Calculated properties

We ran rSCAN on In7N3Sb4 [R3] (at 4 GPa) and found that its DOS within ~0.4 eV of E_F is 0.191 states/eV per atom.

When Mg4IrNiIn2 [P-6m2] is calculated with r2SCAN+rVV10, the ΔH_f is -0.24 eV per atom.